Ni3Al [Pm-3m], interstitial I, another low site, I takes a site of Al and pushes that atom out, I next to 12 Ni, one Al atom moved from its own site to a site of Ni, host Ni displaced off the lattice sites, 0.04 Å from the nearest ideal Al site by r2SCAN (remark: run without spin, though r2SCAN would give the crystal moments) => shortest I-Ni interatomic distance 2.43 angstrom, d(I–nearest vacant Ni site) 4.3 angstrom